ruthenium–palladium neutral-atom pair in isolation, lowest state found, referenced to the free atoms
functional: scalar-relativistic MP2
remark: not checked against measurements; less sure, as one determinant describes the pair poorly
interaction energy (1.5 Å apart): 15.70 eV
interaction energy (1.8 Å apart): 1.744 eV
interaction energy (2 Å apart): -0.808 eV
interaction energy (2.2 Å apart): -1.523 eV

boron–zirconium neutral-atom pair in isolation, lowest state found, referenced to the free atoms
functional: scalar-relativistic LDA
remark: not checked against measurements
interaction energy (1.5 Å apart): -1.165 eV
interaction energy (1.6 Å apart): -2.548 eV
interaction energy (1.8 Å apart): -3.684 eV

magnesium–phosphorus neutral-atom pair in isolation, lowest state found, referenced to the free atoms
functional: scalar-relativistic PBE0
remark: not checked against measurements
interaction energy (0.9 Å apart): 70.22 eV
interaction energy (1 Å apart): 47.83 eV
interaction energy (1.1 Å apart): 33.65 eV
interaction energy (1.2 Å apart): 24.13 eV
interaction energy (1.3 Å apart): 17.39 eV
interaction energy (1.4 Å apart): 12.44 eV

lithium–rhenium neutral-atom pair in isolation, lowest state found, referenced to the free atoms
functional: scalar-relativistic LDA
remark: not checked against measurements; lacks spin-orbit coupling, which matters here
interaction energy (2.2 Å apart): -1.107 eV

neon–aluminum neutral-atom pair in isolation, lowest state found, referenced to the free atoms
functional: scalar-relativistic PBE0
remark: not checked against measurements
interaction energy (2.6 Å apart): 0.113 eV
interaction energy (2.8 Å apart): 0.053 eV
interaction energy (3 Å apart): 0.021 eV

antimony–bismuth neutral-atom pair in isolation, lowest state found, referenced to the free atoms
functional: scalar-relativistic CCSD(T)
remark: not checked against measurements; lacks spin-orbit coupling, which matters here
interaction energy (2 Å apart): 3.027 eV
interaction energy (2.2 Å apart): -0.771 eV
interaction energy (2.4 Å apart): -2.230 eV

calcium–titanium neutral-atom pair in isolation, lowest state found, referenced to the free atoms
functional: scalar-relativistic MP2
remark: not checked against measurements
interaction energy (2.4 Å apart): 1.355 eV

tellurium–tungsten neutral-atom pair in isolation, lowest state found, referenced to the free atoms
functional: scalar-relativistic ωB97M-V
remark: not checked against measurements; lacks spin-orbit coupling, which matters here
interaction energy (1.8 Å apart): 7.391 eV
interaction energy (2 Å apart): 0.480 eV
interaction energy (2.2 Å apart): -2.110 eV
interaction energy (2.4 Å apart): -2.865 eV

xenon–osmium neutral-atom pair in isolation, lowest state found, referenced to the free atoms
functional: scalar-relativistic CCSD(T)
remark: not checked against measurements; lacks spin-orbit coupling, which matters here; less sure, as one determinant describes the pair poorly
interaction energy (2.2 Å apart): 2.504 eV

an isolated pair of neutral Ge and Au atoms, lowest electronic state found, relative to the separate atoms
functional: scalar-relativistic PBE0
remark: not checked against measurements
interaction energy (0.35 Å apart): 8711.4 eV
interaction energy (0.4 Å apart): 5972.9 eV
interaction energy (0.45 Å apart): 4219.5 eV
interaction energy (0.5 Å apart): 3021.4 eV
interaction energy (0.6 Å apart): 1583.6 eV
interaction energy (0.7 Å apart): 886.1 eV

magnesium–scandium neutral-atom pair in isolation, lowest state found, referenced to the free atoms
functional: scalar-relativistic LDA
remark: not checked against measurements
interaction energy (0.15 Å apart): 9007.5 eV
interaction energy (0.2 Å apart): 5167.9 eV
interaction energy (0.25 Å apart): 3237.5 eV
interaction energy (0.3 Å apart): 2189.4 eV
interaction energy (0.35 Å apart): 1569.8 eV
interaction energy (0.4 Å apart): 1125.6 eV

an isolated pair of neutral Al and Se atoms, lowest electronic state found, relative to the separate atoms
functional: scalar-relativistic CCSD(T)
remark: not checked against measurements
interaction energy (0.5 Å apart): 901.3 eV
interaction energy (0.7 Å apart): 300.2 eV
interaction energy (0.8 Å apart): 180.4 eV
interaction energy (0.9 Å apart): 114.1 eV
interaction energy (1 Å apart): 75.03 eV
interaction energy (1.1 Å apart): 50.32 eV